Within DFT-r2SCAN, As_Ga in GaN (remark: this charge state isn't settled) is found to have a distance from the As atom to its nearest neighbour, N (charge 0) of 1.94 Å and a displacement of the As atom from the lattice site (charge 0) of 0.01 Å.

Ti_Ga substitutional defect at the 180° DW on (10-10) in wz-GaN (the zigzag inversion boundary IDB*, charge +1, one defect per 99 Å² of wall, wall moving held flat) was studied in r2SCAN on r2SCAN+rVV10 geometries (remark: not checked against measurements), where its barrier for the same area of wall without the defect equals 3.418 eV.

Within harmonic transition-state theory on optB88-vdW//rev-vdW-DF2, the reaction MoH2(EtCp)2* + O* → MoH2(cyclo[C(CH2CH2)CHCHCHCH])(EtCp)* + OH* on Mo(110) (remark: the same calculation in rev-vdW-DF2 missed its lab check on barriers) is found to have a log10 of the forward rate constant in s⁻¹ (200 °C, per site at unit coverages) of -10.5, a log10 of the forward rate constant in s⁻¹ (300 °C, per site at unit coverages) of -6.5, a log10 of the forward rate constant in s⁻¹ (400 °C, per site at unit coverages) of -3.6 and a log10 of the backward rate constant in s⁻¹ (300 °C, per site at unit coverages) of -0.1.

the aqueous cleavage of the Si-N bond of Si(OPO(OH)2)(OH)2-NHSiH3 (a cluster model of nitride in phosphoric acid) by water (3 further explicit waters, in pure water, associative path) was studied in LC-ωPBE-D3(BJ)/SMD//B3LYP-D4 (remark: this method missed its lab check; in ωB97M-V/SMD it lies below a neighboring minimum, so is no barrier from that side), where its Gibbs energy of the second transition state relative to the separated reactants (H transfer, 25 °C) equals -5.8 kJ/mol.

An O atom (bonded to 4 In at 2.15 to 2.19 Å) in amorphous 10:1:1 indium-gallium-zinc oxide (defect-free, quenched sample 2) was studied in DFT-r2SCAN (remark: such values missed their lab check; a learned potential made the glass), where its quadrupole coupling C_Q of ¹⁷O equals -1.64 MHz and its field-gradient asymmetry η equals 0.67.

Within PBE0-D3(BJ), gaseous ZnHI is found to have a dipole moment of 1.24 D, a HOMO energy of -7.73 eV, a calculated HOMO-LUMO gap of 6.91 eV, a zero-point energy of 18.6 kJ/mol, a standard entropy at 298 K of 264 J/(mol K) and a harmonic wavenumber of the strongest infrared band of 1992 cm-1.

Within r2SCAN+rVV10, dichlorobis(cyclopentadienyl)hafnium adsorbed on a full inhibitor layer of acetic acid (bound by AcOH → C2H3O2* + ½ H2; 7.6 per nm²) on bare Ru(0001) (1.57 nm² cell) is found to have a shortest distance from the molecule's Cl to an inhibitor's H of 2.95 Å, a height of the precursor's Hf above the undisturbed layer's top heavy atom of 4.3 Å and a net Bader charge of the adsorbed molecule of 0.00 e.

Within rev-vdW-DF2, subsurface interstitial O under the Si-terminated TaSi2(10-12) surface (the most weakly bound atom of an adsorbed layer of 4.9 O atoms/nm² (5 per cell), with the others left on the surface, most stable site up to 2.15 Å deep) is found to have a largest displacement of a host atom (in the cell, from all its O atoms together) of 1.27 Å and a strain energy of the host lattice (in the cell, from all its O atoms together) of 3.69 eV.

Within BEEF-vdW on rescaled rev-vdW-DF2 geometries, Sn incorporated at one Si lattice site in the surface plane of CoSi(100) with mixed Co–Si termination (remark: the same calculation in rev-vdW-DF2 missed its lab check on pure metals; the clean slab may be magnetic) is found to have a substitution energy (Sn taken from solid α-Sn, Si returned to solid Si) of 0.26 eV.

Within one-shot HSE06 on r2SCAN+rVV10 orbitals and geometries, a free-standing (100) film of 7 cation layers cut from anatase (I41/amd) TiO2 (bare) (remark: not checked against measurements; these methods wrongly put other TiO2 phases below rutile) is found to have an energy relative to the bulk rutile (P42/mnm) phase of 142.9 meV per cation and an energy of the crystal that it was cut from relative to the bulk rutile (P42/mnm) phase of -90.5 meV per cation.

a rearranged form of hydroxylated hexagonal La2O3(0001), with OH, after replacing 5.0 OH per nm² by Cl (1.20 nm² cell) was studied in r2SCAN+rVV10 (remark: a rebuilt layer, which a real surface needn't reach), where its highest occupied level of the slab's upper half (relative to vacuum) equals -6.65 eV and its lowest unoccupied level of the slab's upper half (relative to vacuum) equals -2.63 eV.

Within DFT-HSE06, Zn_Ge in α-GeSe (remark: a charge may not be stable) is found to have a highest stable charge of 0.00 e and a lowest stable charge of -2 e.

Within r2SCAN+rVV10+SOC, an adatom of Cl on free-standing monolayer 1T-HfS2 (remark: such values missed their lab check) is found to have a transition level above valence band (+1/-1) of 0.52 eV, a transition level below conduction band (+1/-1) of 1.04 eV and a transition level relative to the vacuum level (+1/-1) of -6.12 eV.

a-InGaZnO (In:Ga:Zn = 1:2:1) with one O atom replaced by F (at an O site originally bonded to Ga at 1.95 Å, Ga at 1.98 Å, Zn at 2.03 Å, In at 2.16 Å, Fermi level at the conduction band minimum, against ½F2 and ½O2) was studied in DD-PBE0 (remark: a learned potential made the glass; not checked against measurements; one site in one model; the ion has left its site, so it's more like an interstitial near a neutral vacancy), where its formation energy (charge -1) equals 0.25 eV.

the reaction cyclo[CCHCHCHCH]* → cyclo[CCCHCHCH]* + H* on Al/Sc-terminated Al3Sc(111) precovered with 13.8 Al per nm² (1.16 nm² cell) was studied in rev-vdW-DF2, where its C-H distance in the transition state (breaking bond) equals 1.61 Å, its magnitude of the transition state's imaginary frequency (rigid slab) equals 959 cm-1, its net Bader charge on the adsorbate in the transition state equals -2.36 e and its zero-point correction to the forward barrier equals -0.20 eV.

polar orthorhombic (Pca21) Hf0.5Zr0.5O2 with La on 6.25% of the cation sites and compensating vacancies on 1.56% of the O sites ((001) film at -2% biaxial strain, one quasi-random Hf15Zr15La2O63 cell, single domain, axis 1 the long one and 3 along the polarization as counted from fluorite) was studied in DFT-PBEsol (remark: not checked against measurements), where its piezoelectric constant e31 equals -0.88 C/m², its piezoelectric constant e32 equals -1.82 C/m², its piezoelectric constant e15 equals -0.04 C/m² and its piezoelectric constant e24 equals 0.82 C/m².